[PBEsol] α-cristobalite SiO2(101) with a surface NH2 density of 4.9 nm⁻², band of the C-C stretch of CH3 bonded to C (mixed with the N-C stretch of CH3 bonded to N; the higher in wavenumber of 2 such; 2 modes per cell) at the reacting site after the step N-H* + Hf(NEtMe)4 → N-Hf(NEtMe)3* + HNEtMe, slab model with a cell area of 1.6 nm² (remark: not checked against measurements; one of several forms of this termination; the product may have lower forms; rough, from few k-points): IIR per cell (in-plane, x + y) = 130 km/mol